Calculated properties

trigonal MoWS₃Te [P3m1], (0001)-plane biaxial strain: +3%
functional: PET-MAD-S 1.6+D3(BJ) (machine-learned potential)
frequency of the lowest Γ-point optical mode (negative values denote imaginary frequencies): 25.46 cm^-1

hexagonal Ni₃NaB [P6/mmm]
functional: PBE
largest on-site spin moment: 0.000 Bohr magnetons